Q: What does a collision-limit estimate on PBE0-D3(BJ) give for the gas-phase reaction Ru(CO)3(tBu-dad) → Ru(CO)3 + tBu-dad (tBu-dad: 1,4-di-tert-butyl-1,4-diazabutadiene) (remark: not checked against measurements)?
A: The maximum possible log10 k∞ at 200 °C, k∞ in s⁻¹ is -8.0, the maximum possible log10 k∞ at 300 °C, k∞ in s⁻¹ is -2.9 and the maximum possible log10 k∞ at 400 °C, k∞ in s⁻¹ is 0.7.

Q: What does r2SCAN+rVV10 give for the reaction MoO2Br* + H2 → MoHO2* + HBr on N-bound MoO2Br fragment from the reaction of MoO2Br2 with surface N-H (byproduct HBr) on amorphous Si3N4 having 4.3 NH2 and 4.3 NH per nm² (1.16 nm² cell) (remark: not checked against measurements; its edge-sharing tetrahedra may be unusually reactive; one patch of a glass that a learned potential made; the precursor's own reaction is doubtful; the slab has a lower form)?
A: The ETS − EIS, with the adsorbed state as initial state (IS) is 1.08 eV, the transition-state level, with the zero of energy at the separated reactants is 0.98 eV and the ΔE_rxn (separated reactants → separated products) is 1.45 eV.

Task: estimate the DD-r2SCAN result for Au at an interstitial site in α-quartz silica (P3_221) (net spin 0 μB at charge +1 and 1 μB at charge 0) (remark: one charge is never the lowest (negative U)).
Answer: total mass-weighted distortion ΔQ (+1/0) 7.59 amu^½ Å and largest atomic displacement between the +1 and 0 charge states 0.44 Å

Task: estimate the HSE06 on r2SCAN geometries result for the negative Frank partial dislocation in cubic GaP (gallium phosphide) (F-43m) (Burgers vector 1/3⟨111⟩, line along ⟨110⟩, fault plane (111), core structure: 5/7 ring, with every atom fourfold, dipole array with cores 16 Å apart) (remark: not checked against measurements; the cell has little or no gap, so it may not be converged).
Answer: average line energy of the Ga- and P-terminated dislocation cores, sum of core, elastic strain and fault terms 1.249 eV/Å

Q: What does DFT (r2SCAN) give for an O atom (bonded to 1 H at 0.97 Å, 1 Ti at 2.06 Å and 1 Zr at 2.12 Å; bonded to the added H; 1.9 Å into the monoclinic ZrO2(010) from the electrode's outer plane) at interstitial H (2.0 Å into the monoclinic ZrO2(010) from the electrode's outer plane) in a stack of m-phase ZrO2(010) film between TiN(001) contacts with 5.5 added oxygen atoms per square nanometer (remark: one small model of the interface)?
A: The q_Bader(O) in the ground state is -1.29 e and the occupancy gain of the atom carrying the core hole (states within about ±1 eV of EF) is 0.00.

Task: estimate the DFT (r2SCAN) result for P42/nmc tetragonal HfO2:N (9.38% of anion sites) with charge-compensating V_O (4.69% of O sites) (stress-free, Hf32O55N6 cell) (remark: not checked against measurements; the tetragonal cell is distorted, and is tetragonal only on average; the atoms moved further after the cell was relaxed, which leaves some stress).
Answer: calculated bandgap (counting any defect levels) 3.94 eV

Q: What does ωB97X-D3(BJ) give for gaseous Al(SiH3)⁺ (doublet, cation of: (silyl)aluminium)?
A: The charge on the Al atom from Hirshfeld population analysis (HPA) is 0.72 e, the net charge on the silyl ligand from Hirshfeld analysis is 0.28 e, the Al Hirshfeld spin population is 0.60 and the SiH3 group spin population (Hirshfeld) is 0.39.

Q: What does DD-RSH-CAM give for a substitutional Mo impurity at the Li site in ferroelectric lithium niobate (R3c) (remark: an unsure finite-size correction; a charge may not be stable)?
A: The zero-phonon line for hole capture in charge state +4 is 3.18 eV, the Franck–Condon relaxation energy on hole trapping by the +4 charge state is 1.53 eV, the ⟨ħω⟩ (h⁺ capture, initial q = +4) is 74 meV, the lower bound on the HR factor for hole capture at charge +4 is 20.6, the classical activation energy for non-radiative capture of a hole by the defect with charge +4 is 0.45 eV and the peak emission energy Eem for hole capture at charge +4 (if radiative) is 1.66 eV.

Q: What does ωB97M-V/SMD//B3LYP-D4 with 12 explicit outer waters give for [TiOCl2(OH)(H2O)2]⁻(aq) (octahedral, singlet)?
A: The total IAO charge on the outer water molecules is -0.07 e.

Task: estimate the ωB97M-V/C-PCM//B3LYP-D4 result for the aqueous cleavage of the Si-N bond of Si(NHSiH3)2F-NHSiH3 (a cluster model of silicon nitride) by HO2⁻ (keeping its O-O bond) (3 further explicit waters, etchant at 1 mol/L, associative path) (remark: this method missed its lab check; the change with temperature is unreliable; ωB97M-V's Si-N barriers are far below those from measured etch rates).
Answer: log10 of the reaction rate per bond in 1/s from the Eyring equation at 80 °C with 1 M etchant 6.2

Task: estimate the rev-vdW-DF2//r2SCAN+rVV10 result for the removal of one surface atom as SiCl2(g) on Si(110) with a full top-site H termination (one H per top Si atom) after adsorbing 2.4 HCl per nm² (1.25 nm² cell) (remark: not checked against measurements; a rebuilt layer, which a real surface needn't reach; an upper bound).
Answer: ΔE_removal at the most favorable site found, with any ligands drawn from the surface 1.57 eV

Q: What does DLPNO-CCSD(T)/CBS//B3LYP-D4 plus ωB97M-V/SMD solvation give for the aqueous cleavage of the Si-O bond of Si(CH2Cl)(OH)2-OSiH3 (a cluster model of a low-k film or a silane's monolayer) by HF (3 further explicit waters, etchant at 1 mol/L, associative path) (remark: this method missed its lab check; in ωB97M-V/SMD it lies below a neighboring minimum, so is no barrier from that side)?
A: The Gibbs energy ΔG of transition state 2 (transfer of hydrogen) relative to the infinitely separated reactants at 25 °C is 48.9 kJ mol⁻¹ and the Gibbs free energy of TS3 (Si-O bond cleavage) relative to the separated reactants at 25 °C is 44.6 kJ mol⁻¹.

Q: What does ωB97M(2)//PBE0-D3(BJ) give for the gas-phase reaction Si(CH3)3(OC(CH3)(CHC(CH3)(O))) → Hacac + Si(CH2)(CH3)2 (Hacac: acetylacetone (enol)) (remark: the same calculation in ωB97M-V missed its lab check on main-group barriers)?
A: The ΔH‡(298 K), single step is 300.6 kJ mol⁻¹.

Q: What does scalar-relativistic ωB97M-V give for an isolated pair of neutral P and Sn atoms (lowest electronic state found, head-on collision, by centre-of-mass energy) (remark: not checked against measurements)?
A: The distance of closest approach r0 at E = 1000 eV is 0.561 Å and the distance of closest approach r0 at E = 3000 eV is 0.3792 Å.

Task: estimate the r2SCAN-D4//PBE0-D3(BJ) result for the gas-phase reaction Ge(NMe2)2(OiPr)2 → Ge(NMe2)(OiPr)2 + NMe2 (remark: not checked against measurements).
Answer: ΔH_diss(298 K) of the bond 270.6 kJ mol⁻¹

Q: What does r2SCAN+rVV10 give for isolated Cu atom on a suspended pristine InSe monolayer (remark: not checked against measurements; may not be converged)?
A: The cross-layer diffusion barrier from the global-minimum site is 0.67 eV.